Simulation summary

[GGA-PBEsol] NiLaC2, (010)-oriented film, around 9 Å in thickness, indices relative to the ordered structure's axes: work function = 3.45 eV